Relaxed structures from a DFT study of interstitial F at the As core of the 90° Shockley partial in GaAs (F-43m)

They can include metastable forms and reference structures, such as a clean host or a free molecule. Learned potentials proposed many of the starting structures, and made any amorphous part.

The defect in the dipole's cell (As288FGa288, charge -3), relaxed in r2SCAN:
577
Lattice="19.6274 -19.6999 0.0151 21.968 19.6999 -0.0305 0 0 16.0337" pbc="T T T"
As 20.444 -16.825 0.039
Ga 22.729 -15.994 0.028
As 15.68 -13.536 0.025
As 22.63 -13.536 0.016
Ga 17.997 -12.715 0.023
As 17.966 -10.253 0.015
As 10.987 -10.236 0.029
Ga 13.317 -9.408 0.006
Ga 20.284 -9.436 0.009
As 20.316 -6.979 0.005
Ga 29.514 -6.176 -0.002
Ga 8.594 -6.114 0.024
Ga 15.699 -6.135 0.004
As 8.503 -3.657 0.026
Ga 3.817 -2.87 0.036
Ga 18.181 -2.866 -0.002
As 18.524 -0.422 -0.003
As 38.25 -0.433 -0.014
As 35.447 2.815 0.02
As 21.149 2.867 -0.011
Ga 30.621 3.626 0.029
Ga 37.752 3.697 0.014
Ga 16.646 3.756 -0.006
As 30.626 6.124 0.017
As 16.714 6.191 -0.004
As 23.589 6.157 -0.008
Ga 19.01 6.997 -0.007
Ga 25.922 6.969 -0.007
Ga 32.951 6.974 0.005
As 19.024 9.444 0
As 25.951 9.434 -0.002
Ga 14.433 10.218 0.01
Ga 21.325 10.262 -0.003
Ga 28.277 10.26 0.007
As 14.405 12.651 0.043
As 21.284 12.714 0.004
As 28.247 12.726 -0.001
Ga 16.691 13.479 -0.011
Ga 23.586 13.539 0.001
As 23.483 15.993 0.005
Ga 18.852 16.802 -0.001
As 3.492 -0.416 0.115
Ga 1.164 0.418 0.08
Ga 7.914 0.399 0.066
Ga 31.907 -2.977 0.173
Ga 13.887 0.622 0.269
As 32.539 -0.608 0.705
Ga 11.646 0.613 1.305
As 34.768 -0.635 1.811
Ga 24.348 0.373 1.849
Ga 12.175 -6.047 1.95
As 12.237 -3.565 1.857
As 28.753 -0.481 1.91
As 10.973 2.934 1.896
Ga 8.707 7.015 1.943
As 16.984 -16.824 2.04
Ga 19.283 -15.992 2.039
As 19.17 -13.537 2.025
As 26.049 -13.505 1.991
Ga 14.467 -12.753 2.028
Ga 21.473 -12.717 2.017
As 14.464 -10.264 2.017
As 21.437 -10.262 2.009
As 28.307 -10.256 1.982
Ga 30.617 -9.499 1.989
Ga 9.818 -9.386 2.036
Ga 16.795 -9.436 2.02
Ga 23.739 -9.432 2.004
As 30.605 -7.077 1.989
As 16.833 -6.966 2.022
As 23.764 -6.983 1.997
As 9.827 -6.893 2.024
Ga 19.169 -6.153 2.01
Ga 26.069 -6.164 1.987
As 5.031 -3.673 2.045
As 19.293 -3.694 2.013
As 26.143 -3.717 1.961
Ga 35.126 -3.049 2.027
Ga 21.63 -2.858 1.986
Ga 28.45 -2.925 1.972
Ga 14.679 -2.806 1.98
As 21.965 -0.415 1.978
Ga 17.497 0.413 2.028
Ga 39.269 0.418 2.019
As 24.642 2.842 1.97
As 4.246 2.871 2.017
As 17.72 2.872 1.999
Ga 34.138 3.552 2.014
Ga 20.027 3.698 1.995
Ga 27.012 3.654 1.978
Ga 6.497 3.755 1.969
Ga 13.216 3.824 1.966
As 27.096 6.133 1.991
As 34.102 6.067 2.001
As 13.275 6.241 1.994
As 20.132 6.157 1.999
Ga 29.447 6.946 2.021
Ga 15.58 6.992 2.001
Ga 22.445 6.982 1.998
As 15.583 9.424 2.013
As 22.475 9.441 2.004
As 29.464 9.436 2.012
Ga 17.872 10.253 2.007
Ga 24.791 10.267 2.003
As 17.826 12.697 2.014
As 24.763 12.728 2.008
Ga 20.113 13.528 2.007
Ga 27.081 13.566 2.011
As 20.001 15.978 2.009
Ga 22.281 16.815 2.004
As 21.968 19.272 2.015
Ga 32.894 -6.3 2.092
Ga 7.349 -2.793 2.077
As 15.207 -0.397 2.059
Ga 4.674 0.424 2.097
As 31.7 2.76 2.094
As 32.864 -3.881 2.193
As 7.053 -0.337 2.219
Ga 31.033 0.349 2.344
As 11.755 -0.359 3.635
Ga 11.19 -2.747 3.918
As 25.327 -0.423 3.945
Ga 27.64 0.382 3.88
Ga 9.863 3.803 3.927
As 9.85 6.233 3.938
As 20.44 -16.829 4.041
Ga 22.73 -15.999 4.036
As 15.672 -13.551 4.029
As 22.618 -13.547 4.022
Ga 17.991 -12.726 4.026
Ga 24.908 -12.723 4.01
As 10.981 -10.264 4.032
As 17.966 -10.264 4.019
As 24.863 -10.278 4.006
Ga 27.158 -9.475 3.991
Ga 13.301 -9.391 4.013
Ga 20.284 -9.443 4.013
As 20.32 -6.986 4.007
As 27.152 -7.045 3.991
As 13.32 -6.899 3.989
Ga 29.462 -6.325 3.993
Ga 22.633 -6.152 3.998
Ga 15.675 -6.109 4.024
Ga 8.674 -6.002 4.037
As 29.449 -3.916 3.961
As 22.749 -3.699 3.987
As 15.77 -3.642 4.031
As 8.702 -3.495 4.042
Ga 3.783 -2.878 4.035
Ga 25.07 -2.875 3.97
Ga 18.153 -2.849 4.014
As 3.446 -0.423 4.037
As 38.082 -0.432 3.97
Ga 1.12 0.413 4.031
Ga 14.053 0.399 4.045
Ga 20.867 0.415 4.008
Ga 35.685 0.387 3.983
As 28.154 2.816 4.001
As 35.409 2.844 4.009
As 14.289 2.873 3.954
As 21.159 2.868 3.995
As 7.58 2.997 3.997
Ga 16.585 3.689 3.997
Ga 23.502 3.685 3.975
Ga 37.741 3.684 4.002
As 16.684 6.144 4.006
As 23.605 6.153 3.993
Ga 32.942 6.936 4.012
Ga 12.141 7.021 3.996
Ga 18.985 6.97 4.003
Ga 25.937 6.98 3.992
As 12.13 9.443 3.997
As 19.008 9.423 4.011
As 25.974 9.453 4.002
Ga 14.441 10.2 4.027
Ga 21.309 10.253 4.008
Ga 28.305 10.298 4.011
As 21.268 12.708 4.013
As 28.308 12.784 4.008
Ga 16.681 13.496 4.033
Ga 23.569 13.532 4.008
As 23.455 15.986 4.009
Ga 18.837 16.815 4.012
As 36.219 -3.762 4.075
As 18.514 -0.406 4.072
Ga 30.582 3.609 4.089
As 30.595 6.1 4.053
As 14.418 12.62 4.063
Ga 31.671 -3.041 4.179
Ga 8.084 0.61 4.302
As 31.152 -0.641 4.617
Ga 10.318 0.605 5.335
As 28.86 -0.639 5.73
As 10.948 2.928 5.909
As 16.952 -16.831 6.045
Ga 19.261 -16.007 6.041
As 19.156 -13.548 6.034
As 26.045 -13.507 6.027
Ga 14.501 -12.714 6.034
Ga 21.462 -12.729 6.027
As 21.424 -10.272 6.02
As 28.305 -10.266 5.994
As 14.481 -10.24 6.014
Ga 30.608 -9.482 6.016
Ga 9.82 -9.401 6.038
Ga 16.81 -9.428 6.022
Ga 23.726 -9.447 6.007
As 30.592 -7.063 6.019
As 16.848 -6.967 6.012
As 23.744 -6.998 6.004
As 9.827 -6.905 6.037
Ga 19.181 -6.154 6.011
Ga 26.05 -6.204 5.997
Ga 12.172 -6.054 6.013
As 26.105 -3.761 5.986
As 5.002 -3.701 6.027
As 19.309 -3.699 6.004
As 12.225 -3.565 6.01
Ga 28.408 -3.038 5.952
Ga 21.647 -2.867 5.997
Ga 7.306 -2.812 6.023
As 21.974 -0.42 6.006
As 34.719 -0.447 6.028
Ga 24.3 0.422 5.979
Ga 39.222 0.406 6.001
As 4.237 2.873 6.026
As 17.698 2.867 6.007
As 24.626 2.871 5.995
Ga 13.238 3.72 5.968
Ga 20.02 3.686 5.996
Ga 26.992 3.682 5.983
Ga 6.5 3.754 6.025
As 20.127 6.148 6.004
As 34.151 6.141 6.019
As 13.262 6.167 5.985
As 27.084 6.15 6.004
Ga 8.709 7.001 5.959
Ga 15.56 6.969 6.012
Ga 22.444 6.969 5.997
Ga 29.431 6.962 6.041
As 15.574 9.409 6.033
As 22.472 9.43 6.006
As 29.459 9.445 6.022
Ga 17.865 10.242 6.018
Ga 24.787 10.253 6.005
As 17.825 12.688 6.033
As 24.752 12.713 6.007
Ga 20.107 13.537 6.016
Ga 27.066 13.545 6.004
As 19.998 15.991 6.021
Ga 22.279 16.826 6.013
As 21.967 19.284 6.003
Ga 32.888 -6.28 6.07
As 32.83 -3.865 6.129
Ga 35.03 -2.9 6.055
Ga 14.635 -2.779 6.058
As 6.758 -0.402 6.101
Ga 4.478 0.41 6.069
Ga 17.319 0.421 6.066
As 31.89 2.836 6.101
Ga 34.23 3.668 6.052
As 14.925 -0.328 6.197
Ga 32.392 0.425 6.374
As 10.204 -0.386 7.641
Ga 27.895 0.387 7.841
Ga 10.813 -2.775 7.918
As 25.483 -0.426 7.929
Ga 9.876 3.775 7.928
As 20.432 -16.831 8.045
Ga 22.718 -16.004 8.039
As 15.674 -13.544 8.043
As 22.619 -13.548 8.031
Ga 17.991 -12.719 8.041
Ga 24.898 -12.69 8.019
As 10.981 -10.262 8.047
As 17.964 -10.255 8.032
As 24.862 -10.253 8.014
Ga 27.164 -9.46 7.998
Ga 13.311 -9.422 8.024
Ga 20.282 -9.438 8.026
As 20.317 -6.978 8.022
As 27.163 -7.027 8.005
As 13.351 -6.945 7.996
Ga 29.461 -6.25 8.017
Ga 22.635 -6.154 8.014
Ga 8.595 -6.117 8.04
Ga 15.698 -6.141 8.02
As 29.472 -3.829 7.991
As 8.503 -3.659 8.042
As 15.825 -3.684 8.012
As 22.753 -3.696 8.008
Ga 3.811 -2.867 8.044
Ga 18.186 -2.869 8.013
Ga 25.076 -2.866 7.994
As 18.525 -0.424 8.011
As 38.165 -0.43 8.027
Ga 20.847 0.418 7.991
As 28.19 2.838 7.964
As 35.431 2.806 8.041
As 7.634 2.879 8.005
As 21.146 2.868 8.005
As 14.364 3.004 8.006
Ga 23.485 3.697 8
Ga 37.732 3.688 8.031
Ga 16.647 3.756 8.012
As 30.605 6.094 8.04
As 9.845 6.208 7.959
As 16.714 6.191 8.017
As 23.589 6.156 8.008
Ga 32.946 6.938 8.033
Ga 12.143 6.988 7.987
Ga 19.01 6.997 8.011
Ga 25.923 6.967 8.011
As 12.135 9.415 7.992
As 19.024 9.443 8.019
As 25.95 9.432 8.015
Ga 14.429 10.229 8.034
Ga 21.323 10.265 8.011
Ga 28.276 10.257 8.027
As 21.28 12.718 8.015
As 28.247 12.723 8.017
Ga 16.662 13.526 8.026
Ga 23.581 13.543 8.012
As 23.477 15.997 8.01
Ga 18.817 16.816 8.022
As 36.182 -3.732 8.055
Ga 31.733 -3.002 8.128
As 3.464 -0.416 8.109
Ga 35.802 0.325 8.108
Ga 1.122 0.41 8.059
Ga 7.915 0.398 8.08
Ga 30.602 3.598 8.078
As 14.391 12.663 8.073
Ga 13.886 0.623 8.286
As 32.202 -0.694 8.455
Ga 11.645 0.614 9.322
As 12.237 -3.567 9.872
As 28.733 -0.486 9.922
Ga 24.309 0.414 9.942
As 10.973 2.936 9.914
Ga 19.277 -15.997 10.049
As 19.17 -13.539 10.04
As 26.049 -13.507 10.007
Ga 21.471 -12.72 10.033
As 14.464 -10.268 10.035
As 21.434 -10.265 10.027
As 28.309 -10.256 9.998
Ga 30.621 -9.497 10.008
Ga 16.796 -9.436 10.038
Ga 23.735 -9.437 10.023
As 30.612 -7.078 10.003
As 16.835 -6.966 10.038
As 23.756 -6.987 10.019
As 9.827 -6.898 10.039
Ga 19.171 -6.153 10.028
Ga 26.062 -6.18 10.009
Ga 12.175 -6.05 9.965
As 19.297 -3.693 10.03
As 26.142 -3.729 10.004
Ga 21.637 -2.861 10.013
Ga 28.447 -2.941 9.995
Ga 14.679 -2.808 9.995
As 21.95 -0.413 9.995
Ga 17.497 0.412 10.044
Ga 39.289 0.41 10.023
As 4.241 2.87 10.028
As 17.72 2.87 10.016
As 24.642 2.864 9.996
Ga 20.026 3.697 10.015
Ga 27.026 3.653 9.998
Ga 6.494 3.753 9.983
Ga 13.216 3.826 9.984
As 34.106 6.048 10.032
As 27.095 6.131 10.009
As 13.274 6.244 10.013
As 20.133 6.154 10.014
Ga 8.707 7.016 9.96
Ga 15.578 6.997 10.021
Ga 22.445 6.981 10.016
As 15.581 9.432 10.033
As 22.475 9.441 10.018
As 29.465 9.428 10.03
Ga 17.869 10.261 10.021
Ga 24.79 10.271 10.016
As 17.823 12.706 10.024
As 24.761 12.732 10.018
Ga 20.111 13.533 10.019
Ga 27.079 13.569 10.024
As 20.002 15.98 10.014
Ga 22.28 16.815 10.011
As 21.983 19.272 10.017
As 16.982 -16.829 10.052
Ga 14.466 -12.757 10.05
Ga 9.819 -9.393 10.052
Ga 32.883 -6.218 10.106
As 5.028 -3.67 10.055
Ga 7.346 -2.791 10.089
Ga 35.084 -2.817 10.066
As 15.207 -0.398 10.074
As 34.644 -0.428 10.1
Ga 4.661 0.422 10.095
As 31.725 2.722 10.108
Ga 34.18 3.523 10.062
Ga 29.447 6.935 10.05
As 32.845 -3.795 10.157
As 7.043 -0.337 10.227
Ga 31.04 0.312 10.294
As 11.754 -0.359 11.65
Ga 27.586 0.398 11.847
Ga 11.188 -2.748 11.933
Ga 35.954 0.369 11.946
Ga 9.861 3.807 11.944
As 15.693 -13.536 12.048
As 22.62 -13.547 12.038
Ga 18.004 -12.714 12.043
Ga 24.91 -12.722 12.026
As 10.981 -10.262 12.049
As 17.974 -10.255 12.037
As 24.865 -10.277 12.023
Ga 27.161 -9.473 12.007
Ga 13.303 -9.389 12.029
Ga 20.289 -9.438 12.031
As 20.322 -6.982 12.028
As 27.156 -7.044 12.013
As 13.32 -6.897 12.005
Ga 29.469 -6.328 12
Ga 22.634 -6.151 12.021
Ga 15.675 -6.108 12.04
Ga 8.672 -6.001 12.05
As 29.469 -3.924 11.978
As 22.748 -3.699 12.017
As 36.233 -3.733 12.036
As 15.77 -3.642 12.046
Ga 3.785 -2.878 12.048
Ga 25.068 -2.879 12.008
Ga 18.152 -2.849 12.031
As 3.46 -0.422 12.048
As 25.296 -0.424 11.997
Ga 1.14 0.416 12.035
Ga 20.864 0.416 12.038
As 28.159 2.813 12.023
As 14.288 2.873 11.971
As 21.158 2.869 12.014
As 7.578 3 12.013
Ga 16.585 3.688 12.014
Ga 23.499 3.686 12.012
Ga 37.762 3.701 12.023
As 16.685 6.143 12.021
As 9.851 6.237 11.957
As 23.603 6.155 12.013
Ga 32.95 6.938 12.031
Ga 12.142 7.028 12.015
Ga 18.986 6.968 12.017
Ga 25.934 6.987 12.008
As 19.011 9.42 12.018
As 12.134 9.452 12.017
As 25.972 9.459 12.014
Ga 14.439 10.23 12.039
Ga 21.311 10.253 12.021
Ga 28.304 10.3 12.025
As 21.271 12.707 12.022
As 28.306 12.787 12.021
Ga 16.686 13.528 12.033
Ga 23.571 13.533 12.021
As 23.458 15.986 12.019
Ga 18.869 16.818 12.031
As 20.439 -16.828 12.055
Ga 22.728 -15.999 12.05
As 8.699 -3.492 12.055
As 18.512 -0.406 12.089
As 38.285 -0.429 12.068
Ga 14.053 0.398 12.061
As 35.472 2.829 12.053
Ga 30.61 3.579 12.105
As 30.606 6.082 12.074
As 14.417 12.658 12.064
Ga 31.687 -3.019 12.181
Ga 8.077 0.611 12.314
As 31.168 -0.628 12.67
Ga 10.314 0.604 13.348
As 28.837 -0.682 13.62
As 34.819 -0.441 13.945
As 10.946 2.927 13.924
As 26.048 -13.502 14.045
Ga 14.518 -12.693 14.046
Ga 21.472 -12.722 14.045
As 21.432 -10.267 14.038
As 28.313 -10.254 14.012
As 14.489 -10.224 14.032
Ga 30.614 -9.466 14.036
Ga 16.816 -9.419 14.038
Ga 23.733 -9.441 14.025
As 16.85 -6.96 14.03
As 23.751 -6.996 14.025
As 30.609 -7.04 14.035
Ga 19.181 -6.15 14.03
Ga 26.055 -6.195 14.018
Ga 12.172 -6.05 14.029
As 26.107 -3.758 14.027
As 5.001 -3.699 14.044
As 19.303 -3.697 14.022
As 12.224 -3.562 14.025
Ga 28.417 -3.059 13.965
Ga 21.638 -2.863 14.024
Ga 35.096 -2.891 14.029
Ga 7.306 -2.811 14.04
As 21.972 -0.421 14.028
Ga 39.38 0.427 14.043
As 4.236 2.877 14.044
As 17.698 2.866 14.023
As 24.624 2.854 14.018
Ga 13.237 3.719 13.985
Ga 20.021 3.686 14.017
Ga 26.974 3.697 13.989
Ga 34.29 3.71 14.039
Ga 6.499 3.757 14.042
As 20.127 6.148 14.021
As 13.262 6.167 14.002
As 27.084 6.163 14.014
As 34.172 6.174 14.041
Ga 8.712 7.01 13.978
Ga 15.559 6.972 14.024
Ga 22.443 6.972 14.016
As 15.575 9.413 14.038
As 22.471 9.432 14.023
As 29.459 9.448 14.034
Ga 17.87 10.236 14.024
Ga 24.787 10.255 14.022
As 17.838 12.678 14.022
As 24.752 12.715 14.023
Ga 20.122 13.527 14.033
Ga 27.066 13.547 14.02
As 20.023 15.977 14.034
Ga 22.302 16.82 14.035
As 16.979 -16.825 14.07
Ga 19.277 -15.996 14.064
As 19.169 -13.538 14.052
Ga 9.819 -9.392 14.051
As 9.826 -6.899 14.051
Ga 32.905 -6.253 14.085
As 32.878 -3.826 14.137
Ga 14.634 -2.778 14.074
As 6.758 -0.4 14.119
Ga 4.478 0.413 14.09
Ga 17.319 0.421 14.085
Ga 24.314 0.386 14.084
As 31.975 2.871 14.114
Ga 29.438 6.964 14.054
As 22.074 19.285 14.052
As 14.925 -0.328 14.213
Ga 32.513 0.463 14.439
As 10.203 -0.385 15.656
F 30.426 0.801 15.672
Ga 28.52 0.526 15.758
Ga 10.813 -2.773 15.935
As 25.616 -0.429 15.949
Ga 35.93 0.361 15.929
Ga 9.876 3.775 15.944
Ga 24.91 -12.674 16.037
As 24.883 -10.231 16.032
Ga 27.188 -9.424 16.015
As 27.206 -6.98 16.021
As 13.353 -6.936 16.013
Ga 22.632 -6.153 16.03
As 36.23 -3.787 16.022
As 15.823 -3.68 16.03
As 22.748 -3.702 16.024
As 29.58 -3.72 16.017
Ga 25.046 -2.799 16.008
Ga 20.849 0.414 16.013
As 7.633 2.88 16.023
As 28.205 2.937 15.967
As 14.364 3.003 16.021
Ga 23.49 3.698 16.017
As 9.845 6.208 15.976
Ga 12.143 6.988 16.003
As 12.136 9.416 16.009
